According to PBEsol ΔSCF on r2SCAN+rVV10 geometries, a surface Ga atom (bonded to 3 O, and to Br of the adsorbate; 0.1 Å below the adsorbate-free surface's top heavy atom; Ga-O 1.76 to 1.87 Å, Ga-adsorbate Br 2.57 Å) beside reacted HBr (split into Br (on Ga) and H (on O)) on bare (010)-oriented β-Ga₂O₃ surface (adsorbed at an areal density of 0.73/nm²) (remark: its lab check passed, but had no case like this; the surface is metastable, as it has a lower form; its calibration, in a metal, may not carry over; other products may be lower) has a core-level Ga 2p3/2 binding energy (from the vacuum level of the adsorbate-free surface, calibrated to one measured line) of 1123.07 eV. According to PBEsol ΔSCF on r2SCAN+rVV10 geometries, a surface Ga atom (bonded to 3 N, and to N of the adsorbate; 0.1 Å below the adsorbate-free surface's top heavy atom; one of 2 alike) beside reacted SiH(NMe2)3 (split into C4H13N2Si (on Ga and N) and C2H6N (on Ga)) on pristine GaN (101̄0) facet (adsorbed at an areal density of 1.01/nm²) (remark: its lab check passed, but had no case like this; its calibration, in a metal, may not carry over; other products may be lower) has a core-level Ga 2p3/2 binding energy (from the vacuum level of the adsorbate-free surface, calibrated to one measured line) of 1121.63 eV.